Calculations on the (001) surface of Nb11WSi11B in Amm2 with r2SCAN yield a surface energy of 1.7 J/m².
Calculations on the (101̄2) surface plane of Ta₅N₆ in P6₃/mcm with r2SCAN yield a surface energy of 2.1 J/m².